Within DFT (PBEsol), a single Pt adatom at a densely packed step edge of V(110) (remark: the same calculation in r2SCAN+rVV10 missed its lab check on barriers) is found to have an upper-terrace diffusion barrier (hopping) of 0.445 eV, an energy barrier for hops parallel to the step, at its lower edge of 0.458 eV, a descent saddle-point energy for the hop mechanism, relative to the upper-edge adsorption site of 1.323 eV and a Schwoebel barrier for hopping over the step edge (descent saddle less terrace saddle) of 1.010 eV.

an isolated Pt adatom at the B-type step (triangular microfacet) on Ru(0001) was studied in DFT (PBEsol) (remark: the same calculation in r2SCAN+rVV10 missed its lab check on barriers), where its upper-terrace diffusion barrier (hopping) equals 0.334 eV, its energy barrier for hops parallel to the step, at its lower edge equals 0.730 eV, its descent saddle-point energy for the hop mechanism, relative to the upper-edge adsorption site equals 0.446 eV, its Schwoebel barrier for hopping over the step edge (descent saddle less terrace saddle) equals 0.151 eV, its push-out barrier for step descent, from the upper edge equals 0.907 eV and its Ehrlich-Schwoebel (ES) barrier, exchange mechanism, as descent saddle minus terrace saddle equals 0.612 eV.

an isolated Rh adatom at the B-type step (triangular microfacet) on Al(111) was studied in DFT (PBEsol) (remark: the same calculation in r2SCAN+rVV10 missed its lab check on barriers; the adatom is metastable, as it's lower once it enters or rearranges the surface), where its upper-terrace diffusion barrier (hopping) equals 0.193 eV, its descent saddle-point energy for the hop mechanism, relative to the upper-edge adsorption site equals 0.502 eV, its Schwoebel barrier for hopping over the step edge (descent saddle less terrace saddle) equals 0.498 eV, its push-out barrier for step descent, from the upper edge equals 0.006 eV and its Ehrlich-Schwoebel (ES) barrier, exchange mechanism, as descent saddle minus terrace saddle equals 0.003 eV.

Within r²SCAN+rVV10, a single Cr adatom at a densely packed step edge of Rh(100) (remark: this method missed its lab check on barriers; the program warned about an electronic state; functionals disagree on its spin; the slab's magnetism may be an artefact) is found to have an upper-terrace diffusion barrier (hopping) of 0.668 eV, an energy barrier for hops parallel to the step, at its lower edge of 0.483 eV, a descent saddle-point energy for the hop mechanism, relative to the upper-edge adsorption site of 1.033 eV, a Schwoebel barrier for hopping over the step edge (descent saddle less terrace saddle) of 0.484 eV, a push-out barrier for step descent, from the upper edge of 1.006 eV and an Ehrlich-Schwoebel (ES) barrier, exchange mechanism, as descent saddle minus terrace saddle of 0.458 eV.

a single Au adatom at a densely packed step edge of Ir(100) was studied in DFT (PBEsol) (remark: the same calculation in r2SCAN+rVV10 missed its lab check on barriers), where its upper-terrace diffusion barrier (hopping) equals 0.641 eV, its energy barrier for hops parallel to the step, at its lower edge equals 0.457 eV, its descent saddle-point energy for the hop mechanism, relative to the upper-edge adsorption site equals 0.761 eV and its Schwoebel barrier for hopping over the step edge (descent saddle less terrace saddle) equals 0.055 eV.

an isolated Mn adatom at the B-type step (triangular microfacet) on Au(111) was studied in RPBE (remark: the same calculation in r2SCAN+rVV10 missed its lab check on barriers; the adatom is metastable, as it's lower once it enters or rearranges the surface), where its upper-terrace diffusion barrier (hopping) equals 0.102 eV, its energy barrier for hops parallel to the step, at its lower edge equals 0.219 eV, its push-out barrier for step descent, from the upper edge equals 0.020 eV and its Ehrlich-Schwoebel (ES) barrier, exchange mechanism, as descent saddle minus terrace saddle equals -0.059 eV.

Within DFT (PBEsol), an isolated Sn adatom at the B-type step (triangular microfacet) on Ag(111) (remark: the same calculation in r2SCAN+rVV10 missed its lab check on barriers; the adatom is metastable, as it's lower once it enters or rearranges the surface) is found to have an upper-terrace diffusion barrier (hopping) of 0.045 eV, an energy barrier for hops parallel to the step, at its lower edge of 0.360 eV, a descent saddle-point energy for the hop mechanism, relative to the upper-edge adsorption site of 0.572 eV, a Schwoebel barrier for hopping over the step edge (descent saddle less terrace saddle) of 0.520 eV, a push-out barrier for step descent, from the upper edge of 0.007 eV and an Ehrlich-Schwoebel (ES) barrier, exchange mechanism, as descent saddle minus terrace saddle of -0.046 eV.

a single Ir adatom at an A step (with a square microfacet) of Re(0001) was studied in r²SCAN+rVV10 (remark: this method missed its lab check on barriers), where its upper-terrace diffusion barrier (hopping) equals 0.652 eV, its energy barrier for hops parallel to the step, at its lower edge equals 1.383 eV, its descent saddle-point energy for the hop mechanism, relative to the upper-edge adsorption site equals 1.028 eV, its Schwoebel barrier for hopping over the step edge (descent saddle less terrace saddle) equals 0.088 eV, its push-out barrier for step descent, from the upper edge equals 0.704 eV and its Ehrlich-Schwoebel (ES) barrier, exchange mechanism, as descent saddle minus terrace saddle equals -0.236 eV.

Within DFT (PBEsol), an isolated Pt adatom at the B-type step (triangular microfacet) on Ti(0001) (remark: the same calculation in r2SCAN+rVV10 missed its lab check on barriers; the program warned about an electronic state) is found to have an upper-terrace diffusion barrier (hopping) of 0.222 eV, a Schwoebel barrier for hopping over the step edge (descent saddle less terrace saddle) of 1.353 eV and an Ehrlich-Schwoebel (ES) barrier, exchange mechanism, as descent saddle minus terrace saddle of 0.125 eV.